Simulation summary

Crystal; Symmetry; Theory; Result
rhombohedral sodium tantalum bromide NaTaBr6; R-3, No. 148; r2SCAN+rVV10 shifted to the HSE06 gap; "zero-frequency electronic refractive index 2.18; high-frequency dielectric constant 4.73; n(589 nm) 2.38; double refraction at long wavelengths 0.018; birefringence at 589 nm 0.034; ν_d 5.8"
monoclinic lead tin iodide PbSnI4; C2/m, No. 12; r2SCAN+rVV10; ΔE_f -0.63 eV/atom
MgAg6Zn12; R-3m; r²SCAN; "4d-projected local density of states at the Fermi level per eV per silver atom 0.030; 3d-projected local density of states at the Fermi level per eV per zinc atom 0.004"
tetragonal sodium indium tin fluoride NaInSnF6; P42nm, No. 102; r²SCAN; "Sn 5p orbital occupancy per atom 0.7; centroid of the occupied Sn 5p PDOS (E_VBM = 0) -4.42 eV; F 2p orbital occupancy per atom 5.6; centroid of the occupied F 2p PDOS (E_VBM = 0) -3.80 eV"
monoclinic sodium strontium zirconium chloride Na2SrZrCl8; P2/m, No. 10; r2SCAN+rVV10; "mean atoms-in-molecules (AIM) basin volume for Na 9.4 Å³; mean atoms-in-molecules (AIM) basin volume for Sr 19.3 Å³; mean atoms-in-molecules (AIM) basin volume for Zr 11.7 Å³; mean atoms-in-molecules (AIM) basin volume for Cl 34.4 Å³"
orthorhombic CaPtGa2Al intermetallic; Imm2, No. 44; r²SCAN; "interband imaginary permittivity ε″ at 0.5 eV 27; interband imaginary permittivity ε″ at 0.75 eV 28; interband imaginary permittivity ε″ at 1 eV 29; interband imaginary permittivity ε″ at 1.25 eV 27; interband imaginary permittivity ε″ at 1.5 eV 25; interband imaginary permittivity ε″ at 2 eV 20"
triclinic C2H18CdN2O12S2; P-1, No. 2; r2SCAN+rVV10; "hole effective mass along a direction 6° from [110] 4.8 m0; m_h* (⊥ ab plane) 7.9 m0; hole effective mass along a direction 4° from [1−10] 27 m0"
Gd3Lu5O12; P1; r²SCAN; "effective density of states for holes at room temperature 1.6e+20 per cm³; separation of the two highest valence bands in the VBM spin channel 0.00 eV; ΔE to VB top of opposite spin 0.07 eV"
Pt2Ag2Au5; P-1; r²SCAN; "unscreened free-electron (Drude) plasma energy 6.33 eV; smallest principal value of unscreened ħω_p 5.91 eV; lowest plasmon energy ħω_pl 22.17 eV; quasi-static Q_LSPR (−ε_1/ε_2) at 633 nm 0.62; percentage of solar radiation absorbed by an opaque slab 31 %; luminous transmittance of a 10 nm thick film 30 %"
orthorhombic SrAu10In intermetallic; Pmmm, No. 47; r²SCAN; electronic density of states N(E_F) with SO coupling 0.33 per eV per atom
tetragonal Pd4Pt5Cu intermetallic; P4/mmm, No. 123; r²SCAN; mean imaginary dielectric constant ε₂ due to interband transitions at wavelengths of 800 to 2500 nm 52
triclinic C10H17N3O5; P-1, No. 2; r2SCAN+rVV10; energy spacing of the two uppermost valence bands 0.02 eV